attack of the HO2⁻ anion on the Si-N bond of the silicon nitride model cluster Si(OH)3-NHSi(OH)3 in aqueous solution, cleaving it with the O-O bond of the anion preserved, 3 additional explicit water molecules, 1 M etchant, associative mechanism | r²SCAN-D4/SMD//B3LYP-D4 (remark: this method missed its lab check) | G(product complex) − G(separated reactants) at 25 °C: -56.8 kJ mol⁻¹
wet-etch step in which HF in water breaks the Si-O bond of the SiO2 cluster model SiF3-OSiF3, 3 additional explicit water molecules, 1 M etchant, associative mechanism | ωB97M-V/C-PCM//B3LYP-D4 (remark: this method missed its lab check) | G(product complex) − G(separated reactants) at 25 °C: 3.0 kJ mol⁻¹
Si–Si bond scission by NH2O⁻ in water for the silicon model cluster SiH(SiH3)(OH)–SiH3, 3 additional explicit water molecules, 1 M etchant, associative mechanism | ωB97M-V/C-PCM//B3LYP-D4 (remark: this method missed its lab check) | G(product complex) − G(separated reactants) at 25 °C: -110.8 kJ mol⁻¹
wet-etch step in which H3PO4 in water breaks the Sc-O bond of the Sc2O3 cluster model Sc(OH)F(H2O)-OSc(OH)2(H2O), with 3 extra explicit water molecules and 1 M etchant, route where the new group first attaches to the metal | ωB97M-V/C-PCM//B3LYP-D4 (remark: this method missed its lab check; includes the metal's uptake of water; the metal may hold too few waters; forms with a further bridge, which can be much lower, were left out) | G(product complex) − G(separated reactants) at 25 °C: -127.4 kJ mol⁻¹
Ge–Ge bond scission in the Ge model cluster Ge(OH)F2–GeH3 by F⁻(aq), 3 additional explicit water molecules, 1 M etchant, associative mechanism | ωB97M-V/C-PCM//B3LYP-D4 (remark: this method missed its lab check) | G(product complex) − G(separated reactants) at 25 °C: -25.9 kJ mol⁻¹
aqueous SiH2(GeH3)-GeH3 + F⁻ reaction (Si–Ge cleavage, SiGe cluster model), 1 additional explicit water molecule(s), etchant 1 mol/L, associative pathway | LC-ωPBE-D3(BJ)/SMD//B3LYP-D4 (remark: this method missed its lab check; with so few waters the separated reactants lie too high, so the etchant seems too reactive) | G(product complex) − G(separated reactants) at 25 °C: -38.2 kJ mol⁻¹